Computed values

Y5Ag4Al in P4/mmm, No. 123 was studied in r²SCAN, where its width of the photon-energy range with hyperbolic dispersion equals 0.00 eV and its mean imaginary dielectric constant ε₂ due to interband transitions at wavelengths of 800 to 2500 nm equals 35. BaPt3 in R-3m, No. 166 was studied in r²SCAN, where its width of the photon-energy range with hyperbolic dispersion equals 1.22 eV and its mean imaginary dielectric constant ε₂ due to interband transitions at wavelengths of 800 to 2500 nm equals 18. Y4As3S in I4/mmm, No. 139 was studied in r²SCAN, where its width of the photon-energy range with hyperbolic dispersion equals 0.00 eV and its mean imaginary dielectric constant ε₂ due to interband transitions at wavelengths of 800 to 2500 nm equals 1.3. Within r²SCAN, Ni5AlAs2 in Immm, No. 71 is found to have a width of the photon-energy range with hyperbolic dispersion of 0.00 eV and a mean imaginary dielectric constant ε₂ due to interband transitions at wavelengths of 800 to 2500 nm of 41. BaPdAuGaSn in P4/nmm was studied in r²SCAN, where its width of the photon-energy range with hyperbolic dispersion equals 0.00 eV and its mean imaginary dielectric constant ε₂ due to interband transitions at wavelengths of 800 to 2500 nm equals 34. Within r²SCAN, SrNi5P2 in Immm is found to have a width of the photon-energy range with hyperbolic dispersion of 0.00 eV and a mean imaginary dielectric constant ε₂ due to interband transitions at wavelengths of 800 to 2500 nm of 33. Tl4PoSe5 in I4/m, No. 87 was studied in r2SCAN+rVV10, where its width of the photon-energy range with hyperbolic dispersion equals 0.39 eV and its mean imaginary dielectric constant ε₂ due to interband transitions at wavelengths of 800 to 2500 nm equals 23. Within r²SCAN, Y3MgAu4 in R-3m, No. 166 is found to have a width of the photon-energy range with hyperbolic dispersion of 0.00 eV and a mean imaginary dielectric constant ε₂ due to interband transitions at wavelengths of 800 to 2500 nm of 39. YbAuAl in Pnma, No. 62 was studied in r²SCAN, where its width of the photon-energy range with hyperbolic dispersion equals 0.00 eV and its mean imaginary dielectric constant ε₂ due to interband transitions at wavelengths of 800 to 2500 nm equals 45. Within r²SCAN, PdAuGa2 in P21/m, No. 11 is found to have a width of the photon-energy range with hyperbolic dispersion of 0.00 eV and a mean imaginary dielectric constant ε₂ due to interband transitions at wavelengths of 800 to 2500 nm of 33. La6CoRu2Au in R3, No. 146 was studied in r²SCAN, where its width of the photon-energy range with hyperbolic dispersion equals 0.00 eV and its mean imaginary dielectric constant ε₂ due to interband transitions at wavelengths of 800 to 2500 nm equals 37. Within r²SCAN, La2MgAlO6 in R-3, No. 148 is found to have a width of the photon-energy range with hyperbolic dispersion of 0.00 eV and a mean imaginary dielectric constant ε₂ due to interband transitions at wavelengths of 800 to 2500 nm of 4.8.